{"compound": "3C-SiC", "space_group": "F-43m, No. 216", "system": "Al(Si) defect, N_defect = 1e20 cm^-3, charge state -1, free-carrier scattering omitted", "method": "PBEsol (partly with r2SCAN force constants) + T-matrix and Boltzmann transport", "remark": "the same calculation in r2SCAN missed its lab check on dopants that give free carriers", "lattice thermal conductivity κL at 300 K in the mass-only approximation for defect scattering [W m-1 K-1]": 482}
{"compound": "β-Ga2O3", "space_group": "C2/m", "system": "Ca on Ga's site, octahedral Ga site, charge -1, no free-carrier scattering, averaged over directions", "method": "PBEsol (partly with r2SCAN force constants) + T-matrix and Boltzmann transport", "remark": "the same calculation in r2SCAN missed its lab check on dopants that give free carriers; the defect's scattering is probably a little low", "lattice contribution to the thermal conductivity at 300 K with 1 × 10¹⁷ defects per cm³ [W m-1 K-1]": 17.0, "lattice component of the thermal conductivity at 300 K with 1 × 10¹⁸ defects per cm³ [W m-1 K-1]": 16.9, "phononic thermal conductivity at 300 K with 1 × 10¹⁹ defects per cubic centimetre [W m-1 K-1]": 16.7, "kph (300 K, defect conc. 1e20 cm⁻³) [W m-1 K-1]": 15.2, "phonon thermal conductivity at 300 K and a defect density of 1 × 10²¹ cm⁻³ [W m-1 K-1]": 9.70}
{"compound": "GaInZnO₄", "space_group": "R3m, No. 160", "system": "Be(Zn) defect, ordered structure, neutral defect, directionally averaged", "method": "HSE06 (partly with r2SCAN force constants) + T-matrix and Boltzmann transport", "remark": "the same calculation in r2SCAN missed its lab check; the real, disordered material conducts heat much less well", "lattice contribution to the thermal conductivity at 300 K with 1 × 10¹⁷ defects per cm³ [W m-1 K-1]": 25.4, "lattice component of the thermal conductivity at 300 K with 1 × 10¹⁸ defects per cm³ [W m-1 K-1]": 25.4, "phononic thermal conductivity at 300 K with 1 × 10¹⁹ defects per cubic centimetre [W m-1 K-1]": 25.1, "kph (300 K, defect conc. 1e20 cm⁻³) [W m-1 K-1]": 23.0, "phonon thermal conductivity at 300 K and a defect density of 1 × 10²¹ cm⁻³ [W m-1 K-1]": 15.8}
{"compound": "β-Si₃N₄", "system": "S(N) defect, N position 2c on the triad axis, defect charge +1, n_defect = 1 × 10²⁰ cm⁻³, carrier–phonon scattering omitted", "method": "PBEsol (partly with r2SCAN force constants) + T-matrix and Boltzmann transport", "remark": "the same calculation in r2SCAN missed its lab check on dopants that give free carriers; the defect's scattering is probably a little low; this method makes the pure crystal's conductivity far too high", "in-plane (⊥ c) lattice thermal conductivity at 300 K [W m-1 K-1]": 74.3, "lattice thermal conductivity along the c axis at 300 K [W m-1 K-1]": 151}
{"compound": "diamond cubic Si", "space_group": "Fd-3m", "system": "Re on Si's site, charge -1, no free-carrier scattering", "method": "r2SCAN + T-matrix and Boltzmann transport", "remark": "this method missed its lab check on dopants that give free carriers; rough, as it's largely extrapolated to long waves", "phonon thermal conductivity at 300 K and a defect density of 1 × 10²¹ cm⁻³ [W m-1 K-1]": 16.8}
{"compound": "bixbyite In₂O₃", "space_group": "Ia-3, No. 206", "system": "P(O) defect, q = +1, P relaxed off-site, no electron–phonon scattering, defect density 1e20 cm⁻³", "method": "PBEsol (partly with r2SCAN force constants) + T-matrix and Boltzmann transport", "remark": "the same calculation in r2SCAN missed its lab check on dopants that give free carriers", "lattice thermal conductivity κL at 300 K in the mass-only approximation for defect scattering [W m-1 K-1]": 12.8}
{"compound": "zinc-blende BP", "space_group": "F-43m", "system": "vacancy on P's site, charge +1, no free-carrier scattering, 1e20 defects/cm³", "method": "HSE06 (partly with r2SCAN force constants) + T-matrix and Boltzmann transport", "remark": "the same calculation in r2SCAN missed its lab check on dopants that give free carriers; from a small supercell, whose images affect the defect strongly; a lower structure may have been missed; this charge state may not be the stable one", "κL (300 K, boundary MFP 20 nm) [W m-1 K-1]": 24.0, "κL (300 K, boundary MFP 100 nm) [W m-1 K-1]": 47.0, "κL (300 K, boundary MFP 1000 nm) [W m-1 K-1]": 78.8}
{"compound": "zincblende GaAs", "system": "P(Ga) defect, N_defect = 1E+20 cm-3, zero defect charge", "method": "PBEsol (partly with r2SCAN force constants) + T-matrix and Boltzmann transport", "remark": "the same calculation in r2SCAN missed its lab check; from a small supercell, whose images affect the defect strongly; the force constants are rough", "κL (300 K, boundary MFP 20 nm) [W m-1 K-1]": 4.56, "κL (300 K, boundary MFP 100 nm) [W m-1 K-1]": 7.72, "κL (300 K, boundary MFP 1000 nm) [W m-1 K-1]": 11.0}
{"compound": "ZB InP", "system": "Au(In) defect, neutral defect with 2 unpaired electrons", "method": "HSE06 (partly with r2SCAN force constants) + T-matrix and Boltzmann transport", "remark": "the same calculation in r2SCAN missed its lab check; leaves out scattering by the defect's spin or reorientation; rough, as it's largely extrapolated to long waves; from a small supercell, whose images affect the defect strongly", "phonon thermal conductivity at 300 K and a defect density of 1 × 10²¹ cm⁻³ [W m-1 K-1]": 2.73}
{"compound": "wurtzite GaN", "system": "Br(N) defect, charge state +2, free-carrier scattering neglected, defect concentration 1 × 10²⁰ cm⁻³, directionally averaged", "method": "HSE06 (partly with r2SCAN force constants) + T-matrix and Boltzmann transport", "remark": "the same calculation in r2SCAN missed its lab check on dopants that give free carriers", "lattice thermal conductivity κL at 300 K in the mass-only approximation for defect scattering [W m-1 K-1]": 165}
{"compound": "bromellite (BeO)", "system": "Mg(Be) defect, charge state -2, free-carrier scattering neglected, defect concentration 1 × 10²⁰ cm⁻³, directionally averaged", "method": "HSE06 (partly with r2SCAN force constants) + T-matrix and Boltzmann transport", "remark": "the same calculation in r2SCAN missed its lab check on dopants that give free carriers; the defect's scattering is probably a little low", "κL (300 K, boundary MFP 20 nm) [W m-1 K-1]": 34.5, "κL (300 K, boundary MFP 100 nm) [W m-1 K-1]": 58.6, "κL (300 K, boundary MFP 1000 nm) [W m-1 K-1]": 76.5}
{"compound": "C", "space_group": "Fd-3m", "system": "Co on C's site, charge +1, no free-carrier scattering", "method": "HSE06 (partly with r2SCAN force constants) + T-matrix and Boltzmann transport", "remark": "the same calculation in r2SCAN missed its lab check on dopants that give free carriers; from a small supercell, whose images affect the defect strongly", "lattice contribution to the thermal conductivity at 300 K with 1 × 10¹⁷ defects per cm³ [W m-1 K-1]": 2590, "lattice component of the thermal conductivity at 300 K with 1 × 10¹⁸ defects per cm³ [W m-1 K-1]": 2430, "phononic thermal conductivity at 300 K with 1 × 10¹⁹ defects per cubic centimetre [W m-1 K-1]": 1760, "kph (300 K, defect conc. 1e20 cm⁻³) [W m-1 K-1]": 692}
{"compound": "wurtzite ZnO", "space_group": "P63mc", "system": "Na on Zn's site, charge -1, no free-carrier scattering, 1e20 defects/cm³, averaged over directions", "method": "PBEsol (partly with r2SCAN force constants) + T-matrix and Boltzmann transport", "remark": "the same calculation in r2SCAN missed its lab check on dopants that give free carriers", "lattice thermal conductivity κL at 300 K in the mass-only approximation for defect scattering [W m-1 K-1]": 42.4}
{"compound": "wurtzite AlN", "system": "As(Al) defect, off-site As, q = -2, direction-averaged, carrier scattering not included", "method": "HSE06 (partly with r2SCAN force constants) + T-matrix and Boltzmann transport", "remark": "the same calculation in r2SCAN missed its lab check on dopants that give free carriers; the defect's scattering is probably a little low; from a small supercell, whose images affect the defect strongly", "lattice contribution to the thermal conductivity at 300 K with 1 × 10¹⁷ defects per cm³ [W m-1 K-1]": 338, "lattice component of the thermal conductivity at 300 K with 1 × 10¹⁸ defects per cm³ [W m-1 K-1]": 319, "phononic thermal conductivity at 300 K with 1 × 10¹⁹ defects per cubic centimetre [W m-1 K-1]": 229, "kph (300 K, defect conc. 1e20 cm⁻³) [W m-1 K-1]": 92.2}
{"compound": "α-Al₂O₃", "space_group": "R-3c, No. 167", "system": "Sn(Al) defect, charge state -1, free-carrier scattering neglected, directionally averaged", "method": "PBEsol (partly with r2SCAN force constants) + T-matrix and Boltzmann transport", "remark": "the same calculation in r2SCAN missed its lab check on dopants that give free carriers; the defect's scattering is probably a little low; may not be converged in the phonon mesh", "lattice contribution to the thermal conductivity at 300 K with 1 × 10¹⁷ defects per cm³ [W m-1 K-1]": 36.4, "lattice component of the thermal conductivity at 300 K with 1 × 10¹⁸ defects per cm³ [W m-1 K-1]": 36.1, "phononic thermal conductivity at 300 K with 1 × 10¹⁹ defects per cubic centimetre [W m-1 K-1]": 33.9, "kph (300 K, defect conc. 1e20 cm⁻³) [W m-1 K-1]": 24.8, "phonon thermal conductivity at 300 K and a defect density of 1 × 10²¹ cm⁻³ [W m-1 K-1]": 11.2}
{"compound": "c-BN", "system": "Zr(B) defect, N_defect = 1e20 cm^-3, charge state +1, free-carrier scattering omitted", "method": "HSE06 (partly with r2SCAN force constants) + T-matrix and Boltzmann transport", "remark": "the same calculation in r2SCAN missed its lab check on dopants that give free carriers; from a small supercell, whose images affect the defect strongly", "lattice thermal conductivity κL at 300 K in the mass-only approximation for defect scattering [W m-1 K-1]": 362}